First-principles data

At the DD-PBE0 on HSE06 geometries level, Hf substituting for Zr complexed with N substituting for O in monoclinic zirconium dioxide in P21/c (charge 0, spin 1/2, on the O site with 3 Zr at a mean 2.09 Å, about C1 symmetry, nucleus: O with 3 Zr at 2.04 to 2.17 Å, 2.79 Å from the atom with the most spin) (remark: this charge is never the stable one; the sign means little, as η is near 1) shows an eQV_zz/h at the ¹⁷O nucleus of -0.80 MHz.
According to r2SCAN on HSE06 geometries, Li substituting for Mg in rocksalt magnesia (charge 0, spin 1/2, about C4v symmetry, nucleus: O with 6 Mg at 2.08 to 2.14 Å, 2.94 Å from the atom with the most spin, mean of 4 alike) (remark: HSE06, which gave the structure, may spread the hole too far) has an eQV_zz/h at the ¹⁷O nucleus of -0.74 MHz and a local spin population from Voronoi analysis of 0.037 electrons.
According to hybrid DFT (HSE06), Y substituting for Hf complexed with Y substituting for Hf in hafnon (hafnium orthosilicate) (charge 0, spin 1, about C2h symmetry, nucleus: O with 1 Si at 1.61 Å, 1 Y at 2.20 Å and 1 Hf at 2.23 Å, 2.91 Å from the atom with the most spin, mean of 4 alike) (remark: the sign means little, as η is near 1) has an eQV_zz/h at the ¹⁷O nucleus of 2.41 MHz and an asymmetry parameter of the electric-field-gradient (EFG) tensor of 0.94.
According to r2SCAN on HSE06 geometries, Y substituting for Hf complexed with Zr substituting for Hf in baddeleyite-type hafnia (charge +1, spin 1, about C1 symmetry, nucleus: O with 3 Hf at 2.08 to 2.36 Å and 1 O at 2.27 Å, 2.67 Å from the atom with the most spin) has an eQV_zz/h at the ¹⁷O nucleus of -6.17 MHz and a local spin population from Voronoi analysis of 0.493 electrons.